With rev-vdW-DF2//r²SCAN+rVV10, we obtain for H2 adsorbed on α-cristobalite SiO2(101) with 4.9 Si-CH3 per nm² (coverage 0.61 per nm², intact) (remark: not checked against measurements) an adsorption energy, defined as E(adsorbate/surface) − E(surface) − E(free adsorbate) of -0.06 eV.